| Crystal | Symmetry | Theory | Compression modulus [GPa] |
|---|---|---|---|
| trigonal AlSiP | P3m1 | r²SCAN | 91 |
| hexagonal InGaO3 | P63/mmc | r²SCAN | 198 |
| orthorhombic Zn₂PN₃ | Cmc2₁ | r²SCAN | 195 |
| monoclinic WSr₃O₆ | P2₁/c | r²SCAN | 117 |